DFT results

AlGaMgSe2Te2 [C2]; r²SCAN and r²SCAN+rVV10; frequency of the highest polar LO mode: 374 1/cm
Ga2MgSeTe3 [P1]; r²SCAN and r²SCAN+rVV10; frequency of the highest polar LO mode: 292 1/cm
AgBiMo2O8 [I-4]; DFT (r2SCAN); frequency of the highest polar LO mode: 878 1/cm
BaTb2PdO5 [P4/mbm]; DFT (r2SCAN); frequency of the highest polar LO mode: 707 1/cm